Simulation summary

compound  space group  system  theory  volume [Å³/atom]
ordered W0.5Mo0.5Se2  P-6m2, hexagonal  -1.2% (0001) biaxial strain  PBE+D3(BJ)  19.4